DFT results

| crystal | system | functional | remark | enthalpy change from the free reactants at 298 K [kJ/mol] |
|---|---|---|---|---|
| intermediate of the gas-phase ligand exchange Ru(Me-amd)2(CO)2 + AlH3 → RuH(Me-amd)(CO)2 + AlH2(Me-amd) | singlet, with both the old and the new bonds; Me-amd: N,N'-dimethylacetamidinate | PW6B95-D3(BJ)//ωB97X-D3(BJ) | not checked against measurements | -218.3 |
| product complex for the gas-phase ligand-exchange reaction Co(CH2CHCH2)(CO)3 + SiH2Cl2 → CoCl(CO)3 + SiH2ClCH2CHCH2 | singlet state | r2SCAN-D4//ωB97X-D3(BJ) | not checked against measurements | 40.8 |